{"formula": "Ca5MgN", "sg": "Immm, orthorhombic", "xc": "r2SCAN+rVV10", "average Bader volume of Ca [Å3]": 21.8, "average Bader volume of Mg [Å3]": 86.0, "average Bader volume of N [Å3]": 21.9}
{"formula": "Br4Cl2Li3Sc", "sg": "C2, monoclinic", "xc": "r2SCAN", "3d-projected electron count per Sc site in the occupied bands": 1.5, "4p-projected electron count per Br site in the occupied bands": 5.6, "band center ε_4p − E_VBM of occupied Br states [eV]": -1.30, "3p-projected electron count per Cl site in the occupied bands": 5.6, "band center ε_3p − E_VBM of occupied Cl states [eV]": -2.22}
{"formula": "CuNi2O4", "sg": "Fd-3m, cubic", "xc": "r2SCAN+U", "logarithmic volume derivative of the magnetic moment": 1.23, "inverse volume compressibility [GPa]": 189}
{"formula": "CuHf3Pt12", "sg": "P4/mmm, tetragonal", "xc": "r2SCAN", "worst-axis resistivity scaling figure of merit ρ0 × λ [×10⁻¹⁶ Ω m²]": 57.9}
{"formula": "Ti2FeAl", "sg": "P4/mmm", "xc": "r2SCAN", "enthalpy of formation [eV/atom]": -0.32}
{"formula": "Ca4GeO20Si3Ti4", "sg": "P1, triclinic", "xc": "r2SCAN", "enthalpy of formation [eV/atom]": -3.21}
{"formula": "Ga2Ir2Sr", "sg": "P4/nmm, tetragonal", "xc": "r2SCAN", "ε2 at 3 eV excluding the intraband (Drude) term": 12, "ε2 at 5 eV excluding the intraband (Drude) term": 5.2}
{"formula": "Al7Ga4Sr3", "sg": "C2/m, monoclinic", "xc": "r2SCAN", "optical reflectivity R at 450 nm [%]": 65, "optical reflectivity R at 550 nm [%]": 63, "optical reflectivity R at 633 nm [%]": 61, "optical reflectivity R at 650 nm [%]": 61}
{"formula": "Cs2HgCd2Se4", "sg": "C2/m", "xc": "r2SCAN+rVV10", "enthalpy of formation [eV/atom]": -0.91}
{"formula": "CaCd2Sb2", "sg": "P-3m1, trigonal", "xc": "r2SCAN+rVV10 shifted to the HSE06 gap", "refractive index extrapolated to infinite wavelength": 3.59, "electronic dielectric constant": 12.9, "refractive index at 589 nm": 4.47, "Δn(λ → ∞)": 0.055, "birefringence value (Δn) at λ = 589 nm": 0.105, "direct absorption onset at α = 1 μm⁻¹ [eV]": 1.05}
{"formula": "Y5Ni2Ge", "sg": "I4/mcm", "xc": "r2SCAN", "4p-projected electron count per Ge site in the occupied bands": 3.3, "germanium 4p band centre (filled states only, Fermi level at zero) [eV]": -2.14}
{"formula": "Au2Ga2Zn", "sg": "P-3m1, trigonal", "xc": "r2SCAN", "principal component of the electric field gradient at the zinc site [×10²¹ V/m²]": 6.18, "EFG asymmetry (Zn)": 0.00, "magnitude of CQ(Zn) [MHz]": 18.2, "highest pure quadrupole resonance frequency of zinc [MHz]": 5.47, "principal component of the electric field gradient at the gallium site [×10²¹ V/m²]": -4.54, "EFG asymmetry (Ga)": 0.00}
{"formula": "MgTe2Zn", "sg": "Pmn2_1, orthorhombic", "xc": "r2SCAN+rVV10", "magnitude of CQ(Zn) [MHz]": 0.930, "highest pure quadrupole resonance frequency of zinc [MHz]": 0.258}
{"formula": "YSb3Se6", "sg": "P21/m", "xc": "r2SCAN+rVV10 shifted to the HSE06 gap", "calculated onset–gap separation (E_onset − E_gap) [eV]": 0.45, "direct absorption onset at α = 10 μm⁻¹ [eV]": 1.97, "absorption coefficient at 589 nm from direct transitions [per μm]": 13, "ideal solar conversion efficiency of a 0.5 micron thick PV cell without phonon-assisted absorption [%]": 22.7}
{"formula": "Hf2CuZn3", "sg": "Fmmm", "xc": "r2SCAN", "enthalpy of formation [eV/atom]": -0.23}
{"formula": "AtLiO6Ra2", "sg": "Fm-3m, cubic", "xc": "r2SCAN + SOC", "spin splitting of the valence band [meV]": 0.00, "VB spin-splitting coefficient α [eV Å]": 0.00, "conduction band spin-splitting energy [meV]": 0.00, "linear spin-splitting coefficient of the conduction band [eV Å]": 0.00}